{"formula": "Al1 Ge1 Se1", "sg": "R-3m", "xc": "G₀W₀@r²SCAN", "remark": "or more", "m_h* (G0W0, heaviest direction) [m0]": 50}
{"formula": "Ba5 O21 Si8", "sg": "C2/c", "case": "start: r²SCAN, carriers: holes", "xc": "G₀W₀@r²SCAN", "remark": "or more", "m_h* (G0W0, heaviest direction) [m0]": 50}